First-principles data

According to RPBE, ordered MgGe0.5Si0.5O3 (No. 9) (shear strain of +3% between the [100] and [010] directions) has a reciprocal of the direction-averaged inverse hole effective mass of 3.810 m0.
According to GGA-PBEsol, Hf3Ta2 (P3m1) has a ΔH_f of 0.21 eV/atom.
At the GGA-PBE level, HfO2 (P42/nmc) (+1% biaxial strain in the (001) plane) shows a unit cell dimension a of 3.639 angstrom, a lattice constant c of 5.221 angstrom, a volumetric mass density of 10.11 g/cm^3, a nearest-neighbor distance averaged over all atoms of 2.084 angstrom, a d_min(O–first shell) of 2.084 angstrom and a longest O–neighbour distance in the first coordination sphere of 2.084 angstrom. In experiments on unstrained HfO2 (phase not stated), the density is 10.108 g/cm³ (X-ray diffraction).
At the rev-vdW-DF2 level, CSiSnTi (No. 160) shows a magnetic moment of 0.03 μ_B/atom.